Calculated properties

At the HSE06 (partly with r²SCAN force constants) + T-matrix and Boltzmann transport level, Ga substituting for Ge (Ga_{Ge}) in rutile germanium dioxide ([defect] = 1×10²⁰ cm⁻³, q = -1, ignoring scattering from mobile carriers) (remark: the same calculation in r2SCAN missed its lab check on dopants that give free carriers) shows a mean phonon-defect scattering rate from the mass change alone (1.5 THz) of 0.00025 ns⁻¹, a mean phonon-defect scattering rate from the mass change alone (2 THz) of 0.00084 ns⁻¹, a mean phonon-defect scattering rate from the mass change alone (3 THz) of 0.0052 ns⁻¹, a mean phonon-defect scattering rate from the mass change alone (4 THz) of 0.028 ns⁻¹, a mean phonon-defect scattering rate from the mass change alone (6 THz) of 0.28 ns⁻¹ and a mean phonon-defect scattering rate from the mass change alone (8 THz) of 0.22 ns⁻¹. According to RPBE on rescaled r²SCAN geometries, a free-standing 2.96 nm thick (110) film of Al (space group Fm-3m) (21 atomic layers, 300 K, current along [001]) (remark: not checked against measurements) has a ballistic conductance per width of 47.8 G₀/nm, a ballistic conductance per cross-sectional area of 1.23 ×10¹⁵ S/m², a ratio to the bulk's ballistic conductance per area of 0.804 and a ratio to the bulk's conductivity (at the same constant relaxation time) of 0.698. According to LAK on r²SCAN geometries, a Zn atom (bonded to 3 O; to 4 O without the defect; 1.75 Å from the defect) at an O vacancy (charge 0; the missing O was bonded to 1 In and 2 Zn; nearest metals Zn at 1.6 Å, Zn at 1.7 Å, In at 1.9 Å, Zn at 3.0 Å and Zn at 3.0 Å) in amorphous indium gallium zinc oxide with an atomic ratio of In:Ga:Zn = 1:3:6 (remark: such values missed their lab check; a learned potential made the glass; the sign means little, as η is near 1) has a quadrupole coupling C_Q of ⁶⁷Zn of -13.7 MHz. At the PBEsol + Boltzmann transport with a constant mean free path level, LaPtGe (space group I41md) (r2SCAN structure) (remark: not checked against measurements) shows a transverse orbital magnetoresistance Δρ/ρ (averaged over three axes, with field times mean free path at 100 T nm) of 1.4 %, a transverse orbital magnetoresistance Δρ/ρ (averaged over three axes, with field times mean free path at 1000 T nm) of 42 %, a longitudinal orbital magnetoresistance Δρ/ρ (averaged over three axes, with field times mean free path at 100 T nm) of 0.35 % and a longitudinal orbital magnetoresistance Δρ/ρ (averaged over three axes, with field times mean free path at 1000 T nm) of 9.3 %. According to r²SCAN+rVV10, the Pd cluster of 2 atoms on the hydroxylated α-Al2O3(0001) surface, with 15.3 bridging OH per nm² (most stable configuration found, no reaction with the surface) (remark: this method missed its lab check; this method wrongly makes the bulk metal magnetic) has an energy per atom relative to the bulk metal of 2.90 eV. According to r2SCAN, interstitial Ru (Ru_{i}) diffusion in molybdenum phosphide (space group No. 187) has a Bader charge of Ru (in the lowest state) of -0.72 e, a magnetic moment of Ru (in the lowest state) of 0.0 μB, a relaxation volume (in the lowest state) of 21.1 Å³, a shortest Ru-P distance (in the lowest state) of 2.13 Å and a shortest Ru-Mo distance (in the lowest state) of 2.61 Å. At the r²SCAN+rVV10 level, adsorbed C2H6 on bare Mo(110) (molecular adsorbate, areal density 0.89 nm⁻²) (remark: this method missed its lab check) shows an adsorption energy (negative if bound) of -0.33 eV. According to ωB97M-V//ωB97X-D3(BJ), the gas-phase dissociative ionization e⁻ + Ti(MeCp)F3 → Ti(MeCp)F2 + F⁺ + 2 e⁻ (remark: not checked against measurements) has a thermochemical threshold energy at 0 K of 22.64 eV. According to RPBE ΔSCF on r²SCAN+rVV10 geometries, a surface Al atom (bonded to 6 Ni and 4 Al, and to S of the adsorbate; level with the adsorbate-free surface's top heavy atom; one of 2 alike) beside adsorbed atomic S on clean (110) surface of NiAl (adsorbed at a surface density of 1.08 × 10¹⁴ per cm²) (remark: its lab check passed, but had no case like this; its calibration, in a metal, may not carry over) has a core-level Al 2p3/2 binding energy (from the Fermi level, calibrated to one measured line) of 72.81 eV. At the rev-vdW-DF2 on r²SCAN+rVV10 geometries level, one Cl2 molecule in BPSG (Si28B6P4O75 model, Si:B:P = 14:3:2) (guest in the most stable position of one cell, its centre 2.91 Å from the nearest atom of the empty glass, nearest guest–host pair Cl–O at 2.66 Å) (remark: not checked against measurements; the glass is a bond-switching model) shows a solution energy (from the free gas, negative if bound) of -0.39 eV. At the transition-state theory on optB88-vdW//r²SCAN+rVV10 level, the reaction Si-H* + Si2H6 → Si-SiH2(SiH3)* + H2 on Si(110), with one H on each top Si atom (1.25 nm² cell, gas at 10 Pa) (remark: r2SCAN+rVV10 missed its lab check on sticking probabilities; with estimated vibrations) shows a log10 of the rate constant of the reaction from the adsorbed state in s⁻¹ (250 °C) of -12.2. According to r2SCAN, a Ga atom (bonded to 4 O at 1.82 to 1.90 Å) in amorphous indium gallium zinc oxide with an atomic ratio of In:Ga:Zn = 4:2:3 (no defects, quench #4) (remark: such values missed their lab check; a learned potential made the glass) has a quadrupole coupling C_Q of ⁷¹Ga of 17.2 MHz and a field-gradient asymmetry η of 0.78.